DFT results

Q: What does SevenNet-0 (machine-learned potential) give for a neutral native O interstitial (Oᵢ) in caesium auride oxide (P6₃/mmc) (30-atom simulation cell, with respect to the elemental phases)?
A: The defect formation energy is -0.8 eV.

Task: estimate the r²SCAN result for neutral Au on the Al site (Au_Al) (next to 2 Al) in La₃AuAl₃ (C2/m) (42-atom simulation cell, with respect to the elemental phases) (remark: doubtful: it includes the strain energy of another functional's geometry).
Answer: defect formation energy -0.7 eV

Task: estimate the PET-OMat-S (machine-learned potential) result for a neutral Sb-on-As antisite (site 2 of 3) in GaAlAsSb (P1) (36-atom cell, from the pure elements).
Answer: defect formation energy 0.5 eV

Q: What does WC give for a neutral P vacancy in CrPO5 (Cc) (28-atom cell, from the pure elements) (remark: doubtful: it includes the strain energy of another functional's geometry)?
A: The defect formation energy is 8.3 eV.

Task: estimate the PBEsol result for a neutral Ti vacancy defect (Vac_Ti) (site 1 of 5) in Ti₁₂PtIn₃ (P4/mmm) (32-atom simulation cell, with respect to the elemental phases).
Answer: defect formation energy 1.2 eV

Q: What does r²SCAN+SOC give for neutral H in an interstitial position (Hᵢ) in Mg₃HfNi₄ (P4/mmm) (32-atom simulation cell, with respect to the elemental phases) (remark: doubtful: it includes the strain energy of another functional's geometry)?
A: The defect formation energy is -0.3 eV.

Q: What does r²SCAN+D3(BJ)-ATM+SOC give for neutral Pd on the Bi site (Pd_Bi) (site 3 of 3) in Sr₂Pd₃AgBi₄ (P-4m2) (30-atom simulation cell, with respect to the elemental phases) (remark: doubtful: it includes the strain energy of another functional's geometry)?
A: The defect formation energy is 1.5 eV.

Q: What does MACE-MPA-0 (machine-learned potential) give for a neutral Co vacancy defect (Vac_Co) (next to 6 Al, 6 Co and 2 Nb) in NbCo₆Al₅ (Cmmm) (36-atom simulation cell, with respect to the elemental phases)?
A: The defect formation energy is 1.0 eV.

Task: estimate the r²SCAN result for a neutral Cr vacancy defect (Va_Cr) (site 1 of 3) in Ta₃VCr₇Al (P3m1) (36-atom simulation cell, with respect to the elemental phases).
Answer: defect formation energy 2.7 eV

Task: estimate the PET-OMat-S (machine-learned potential) result for a neutral Zr vacancy (site 2 of 2) in Zr4TiIn5 (P4/mmm) (40-atom cell, from the pure elements).
Answer: defect formation energy 1.2 eV

Task: estimate the PBEsol result for a neutral Cu vacancy defect (Vac_Cu) (10-fold site) in CaCuO₂ (Cmmm) (32-atom simulation cell, with respect to the elemental phases).
Answer: defect formation energy -0.4 eV

Q: What does r²SCAN+D3(BJ) give for a neutral Sn vacancy defect (Vac_Sn) in CaSnN₂ (R-3m) (28-atom simulation cell, with respect to the elemental phases) (remark: doubtful: it includes the strain energy of another functional's geometry)?
A: The defect formation energy is 7.6 eV.

Q: What does r²SCAN give for a neutral La vacancy (site 2 of 3) in La7YCo3 (P3) (33-atom cell, from the pure elements) (remark: doubtful: this method may have relaxed the cell to another structure than the given one)?
A: The defect formation energy is 1.4 eV.

Q: What does r²SCAN give for a neutral Sn vacancy defect (Vac_Sn) in RhPtPdSn (Pmmm) (32-atom simulation cell, with respect to the elemental phases)?
A: The defect formation energy is 3.5 eV.

Q: What does r²SCAN+SOC give for a neutral native Nb interstitial (Nbᵢ) in Rb₂NbCl₆ (Fm-3m) (36-atom simulation cell, with respect to the elemental phases) (remark: doubtful: it includes the strain energy of another functional's geometry)?
A: The defect formation energy is 2.6 eV.

Task: estimate the PET-OMat-S (machine-learned potential) result for a neutral Sn interstitial in Hf3Zr3MnSn2 (P31m) (27-atom cell, from the pure elements).
Answer: defect formation energy 3.6 eV